amorphous In-Ga-Zn oxide (In:Ga:Zn = 10:1:1), O atom (bonded to 4 In; 3.81 Å from the defect) at two interstitial H from a split H2 (charge 0; as one H on metal and a hydroxyl; the metals nearest to either H are In at 1.9 Å, In at 2.0 Å, In at 2.5 Å, In at 2.6 Å and In at 2.7 Å)
functional: DFT-r2SCAN
remark: such values missed their lab check; a learned potential made the glass
¹⁷O C_Q: 3.25 MHz
quadrupole asymmetry parameter η: 0.04

amorphous In-Zn mixed oxide with a molar In-to-Zn ratio of 2:1, O atom (bonded to 3 In; 2.93 Å from the defect) at an O vacancy (charge 0; the missing O was bonded to 3 In and 1 Zn; nearest metals In at 1.2 Å, In at 2.2 Å, In at 2.4 Å, Zn at 2.6 Å and In at 3.6 Å)
functional: LAK on r2SCAN geometries
remark: such values missed their lab check; a learned potential made the glass; it may ionize in a larger cell; the sign means little, as η is near 1
¹⁷O C_Q: 4.77 MHz

amorphous Ga-Zn oxide (Ga:Zn = 5:1), O atom (bonded to 2 Ga and 1 Zn; to 3 Ga and 1 Zn without the defect; 1.33 Å from the defect) at an O vacancy (charge +2; the missing O was bonded to 3 Ga and 1 Zn; nearest metals Ga at 1.9 Å, Ga at 2.3 Å, Zn at 2.5 Å, Ga at 2.8 Å and Ga at 3.0 Å)
functional: LAK on r2SCAN geometries
remark: such values missed their lab check; a learned potential made the glass; includes a lasting rearrangement of the glass
¹⁷O C_Q: 4.57 MHz

amorphous In-Zn mixed oxide with a molar In-to-Zn ratio of 1:3, O atom (bonded to 2 In and 2 Zn; 3.91 Å from the defect) at an O vacancy with one H 3.9 Å away (charge -1; as H on metal; the missing O was bonded to 1 In and 3 Zn; the metals nearest to the vacant site are Zn at 1.5 Å, Zn at 1.7 Å, Zn at 1.8 Å, Zn at 2.6 Å and Zn at 2.9 Å)
functional: HSE06 on r2SCAN geometries
remark: such values missed their lab check; a learned potential made the glass; metals trap two of the electrons, and in HSE06 such forms are almost never as stable as charge +1; the sign means little, as η is near 1
¹⁷O C_Q: -2.23 MHz

amorphous In-Ga mixed oxide with a molar In-to-Ga ratio of 2:1, O atom (bonded to 4 In; 3.74 Å from the defect) at an O vacancy (charge +2; the missing O was bonded to 2 In and 1 Ga; nearest metals Ga at 1.9 Å, In at 2.5 Å, In at 2.8 Å, In at 3.2 Å and In at 3.6 Å)
functional: DFT-r2SCAN
remark: such values missed their lab check; a learned potential made the glass; includes a lasting rearrangement of the glass
¹⁷O C_Q: -2.31 MHz
quadrupole asymmetry parameter η: 0.85

amorphous multicomponent oxide with In, Ga and Zn cations in a mole ratio of 1:3:6, O atom (bonded to 1 Ga and 3 Zn; 3.06 Å from the defect) at interstitial H (charge +1; as a hydroxyl; nearest metals Zn at 2.2 Å, Zn at 2.4 Å, Ga at 2.4 Å, In at 2.7 Å and Zn at 2.8 Å)
functional: DFT-r2SCAN
remark: such values missed their lab check; a learned potential made the glass
¹⁷O C_Q: 3.75 MHz
quadrupole asymmetry parameter η: 0.54

amorphous multicomponent oxide with In, Ga and Zn cations in a mole ratio of 1:2:1, O atom (bonded to 1 Ga and 2 Zn; 3.97 Å from the defect) at an O vacancy holding one H (charge -1; as H on metal; the missing O was bonded to 1 In, 1 Ga and 1 Zn; nearest metals Ga at 1.6 Å, Zn at 1.7 Å, In at 2.5 Å, Zn at 3.2 Å and Ga at 3.2 Å)
functional: LAK on r2SCAN geometries
remark: such values missed their lab check; a learned potential made the glass; metals trap two of the electrons, and in HSE06 such forms are almost never as stable as charge +1
¹⁷O C_Q: 4.80 MHz

amorphous Ga-Zn mixed oxide with a molar Ga-to-Zn ratio of 2:1, O atom (bonded to 2 Ga and 1 Zn at 1.83 to 2.00 Å), defect-free, quenched sample 5
functional: LAK on r2SCAN geometries
remark: such values missed their lab check; a learned potential made the glass
¹⁷O C_Q: 4.84 MHz

amorphous multicomponent oxide with In, Ga and Zn cations in a mole ratio of 4:1:1, O atom (bonded to 4 In; 2.76 Å from the defect) at an O vacancy (charge 0; the missing O was bonded to 3 In; nearest metals In at 1.5 Å, In at 2.3 Å, In at 2.8 Å, In at 3.8 Å and In at 3.9 Å)
functional: HSE06 on r2SCAN geometries
remark: such values missed their lab check; a learned potential made the glass; includes a lasting rearrangement of the glass; the sign means little, as η is near 1
¹⁷O C_Q: -2.26 MHz

amorphous In-Ga mixed oxide with a molar In-to-Ga ratio of 1:1, O atom (bonded to 2 In and 1 Ga at 1.84 to 2.24 Å), defect-free, quenched sample 8
functional: LAK on r2SCAN geometries
remark: such values missed their lab check; a learned potential made the glass; the sign means little, as η is near 1
¹⁷O C_Q: 4.25 MHz

am-Ga2O3, O atom (bonded to 3 Ga; 2.55 Å from the defect) at interstitial H (charge +1; as a hydroxyl; nearest metals Ga at 2.4 Å, Ga at 2.7 Å, Ga at 3.1 Å, Ga at 3.3 Å and Ga at 3.3 Å)
functional: LAK on r2SCAN geometries
remark: such values missed their lab check; a learned potential made the glass
¹⁷O C_Q: 3.49 MHz

amorphous multicomponent oxide with In, Ga and Zn cations in a mole ratio of 5:1:6, O atom (bonded to 2 In and 2 Zn; 3.36 Å from the defect) at an O vacancy with one H 2.6 Å away (charge -1; as H on metal; the missing O was bonded to 2 In and 2 Zn; the metals nearest to the vacant site are In at 1.6 Å, In at 1.9 Å, Zn at 2.6 Å, Zn at 2.7 Å and Zn at 2.9 Å)
functional: HSE06 on r2SCAN geometries
remark: such values missed their lab check; a learned potential made the glass; it may ionize in a larger cell; metals trap two of the electrons, and in HSE06 such forms are almost never as stable as charge +1
¹⁷O C_Q: -2.59 MHz

amorphous Ga-Zn mixed oxide with a molar Ga-to-Zn ratio of 1:2, O atom (bonded to 2 Ga and 1 Zn at 1.86 to 2.01 Å), defect-free, quenched sample 7
functional: r2SCAN with semicore states
remark: such values missed their lab check; a learned potential made the glass
¹⁷O C_Q: 6.20 MHz

amorphous In-Ga mixed oxide with a molar In-to-Ga ratio of 1:5, O atom (bonded to 1 In and 2 Ga; 2.68 Å from the defect) at an O vacancy (charge +2; the missing O was bonded to 1 In and 2 Ga; nearest metals Ga at 2.4 Å, Ga at 2.6 Å, In at 2.6 Å, In at 3.0 Å and Ga at 3.1 Å)
functional: DFT-r2SCAN
remark: such values missed their lab check; a learned potential made the glass; includes a lasting rearrangement of the glass
¹⁷O C_Q: 5.53 MHz
quadrupole asymmetry parameter η: 0.45

amorphous In-Zn mixed oxide with a molar In-to-Zn ratio of 1:1, O atom (bonded to 2 In and 2 Zn; 3.54 Å from the defect) at an O vacancy (charge 0; the missing O was bonded to 1 In and 2 Zn; nearest metals Zn at 1.4 Å, Zn at 1.7 Å, In at 1.9 Å, Zn at 3.4 Å and Zn at 3.5 Å)
functional: LAK on r2SCAN geometries
remark: such values missed their lab check; a learned potential made the glass
¹⁷O C_Q: 2.56 MHz

amorphous multicomponent oxide with In, Ga and Zn cations in a mole ratio of 1:4:1, O atom (bonded to 1 In and 2 Ga; 2.72 Å from the defect) at an O vacancy holding one H (charge -1; as H on metal; the missing O was bonded to 1 In and 2 Ga; nearest metals Ga at 1.8 Å, Ga at 2.0 Å, In at 2.5 Å, Zn at 3.3 Å and Ga at 3.4 Å)
functional: DFT-r2SCAN
remark: such values missed their lab check; a learned potential made the glass; it may ionize in a larger cell; metals trap two of the electrons, and in HSE06 such forms are almost never as stable as charge +1
¹⁷O C_Q: 5.14 MHz
quadrupole asymmetry parameter η: 0.31

am-In2O3, O atom (bonded to 3 In; 2.77 Å from the defect) at interstitial H (charge -1; as a hydroxyl; nearest metals In at 2.5 Å, In at 2.7 Å, In at 2.9 Å, In at 2.9 Å and In at 3.1 Å)
functional: LAK on r2SCAN geometries
remark: such values missed their lab check; a learned potential made the glass; the structure isn't a minimum in HSE06; it may ionize in a larger cell; metals trap two of the electrons, and in HSE06 such forms are almost never as stable as charge +1
¹⁷O C_Q: 5.01 MHz

amorphous multicomponent oxide with In, Ga and Zn cations in a mole ratio of 2:3:1, O atom (bonded to 2 Ga at 1.77 to 1.82 Å), defect-free, quenched sample 7
functional: LAK on r2SCAN geometries
remark: such values missed their lab check; a learned potential made the glass
¹⁷O C_Q: 5.05 MHz

amorphous InGaZnO4 with a low mass density of 5.24 g cm⁻³, O atom (bonded to 1 In and 2 Ga; 2.88 Å from the defect) at an O vacancy with one H 2.3 Å away (charge +1; as H on metal; the missing O was bonded to 1 In, 1 Ga and 1 Zn; the metals nearest to the vacant site are In at 2.1 Å, Zn at 2.4 Å, Ga at 3.3 Å, In at 3.5 Å and Zn at 3.7 Å)
functional: HSE06 on r2SCAN geometries
remark: such values missed their lab check; a learned potential made the glass; includes a lasting rearrangement of the glass
¹⁷O C_Q: 5.33 MHz

amorphous multicomponent oxide with In, Ga and Zn cations in a mole ratio of 3:2:1, O atom (bonded to 1 In, 1 Ga and 1 Zn; 3.77 Å from the defect) at an O vacancy (charge +2; the missing O was bonded to 1 In, 1 Ga and 1 Zn; nearest metals Ga at 2.1 Å, Zn at 2.1 Å, In at 2.2 Å, Ga at 3.1 Å and Ga at 3.3 Å)
functional: HSE06 on r2SCAN geometries
remark: such values missed their lab check; a learned potential made the glass
¹⁷O C_Q: 5.35 MHz

amorphous In-Ga-Zn oxide (In:Ga:Zn = 3:1:1), O atom (bonded to 3 In; to 4 In without the defect; 3.62 Å from the defect) at an O vacancy holding two H (charge 0; as two H on metals; the missing O was bonded to 2 In and 1 Ga; nearest metals In at 1.8 Å, Ga at 2.0 Å, In at 2.9 Å, Zn at 3.1 Å and In at 3.3 Å)
functional: DFT-r2SCAN
remark: such values missed their lab check; a learned potential made the glass; includes a lasting rearrangement of the glass
¹⁷O C_Q: 3.71 MHz
quadrupole asymmetry parameter η: 0.33

amorphous Ga-Zn mixed oxide with a molar Ga-to-Zn ratio of 1:1, O atom (bonded to 2 Ga and 1 Zn; 3.71 Å from the defect) at interstitial H (charge -1; as a hydroxyl; nearest metals Zn at 2.2 Å, Zn at 2.3 Å, Ga at 2.4 Å, Ga at 2.5 Å and Zn at 2.6 Å)
functional: LAK on r2SCAN geometries
remark: such values missed their lab check; a learned potential made the glass; metals trap two of the electrons; includes a lasting rearrangement of the glass
¹⁷O C_Q: 5.80 MHz

amorphous multicomponent oxide with In, Ga and Zn cations in a mole ratio of 5:1:3, O atom (bonded to 1 Ga and 3 Zn; 3.14 Å from the defect) at an O vacancy (charge +2; the missing O was bonded to 1 In, 1 Ga and 1 Zn; nearest metals Ga at 1.8 Å, Zn at 2.1 Å, In at 2.4 Å, Zn at 3.3 Å and In at 3.4 Å)
functional: HSE06 on r2SCAN geometries
remark: such values missed their lab check; a learned potential made the glass
¹⁷O C_Q: -3.65 MHz

amorphous In-Ga oxide (In:Ga = 1:2), O atom (bonded to 2 In and 1 Ga; 2.66 Å from the defect) at interstitial H (charge -1; as a hydroxyl; nearest metals Ga at 2.4 Å, Ga at 2.4 Å, Ga at 2.5 Å, In at 2.6 Å and Ga at 3.1 Å)
functional: LAK on r2SCAN geometries
remark: such values missed their lab check; a learned potential made the glass; metals trap two of the electrons, and in HSE06 such forms are almost never as stable as charge +1; includes a lasting rearrangement of the glass
¹⁷O C_Q: 4.41 MHz